First-principles data

| compound | case | method | remark | O 1s binding energy shift relative to O bonded to Ru in gas-phase RuO4 [eV] |
|---|---|---|---|---|
| InGaZnO4 (amorphous, bare surface) | O atom (bonded to Ru, and to In of the surface) of intact adsorbed RuO4, at a coverage of 0.86/nm² | HSE06 ΔSCF on r²SCAN+rVV10 geometries | not checked against measurements; one small patch, and a learned potential made the glass; less sure, as electrons probably drifted into a level that the hole pulls down | -2.71 |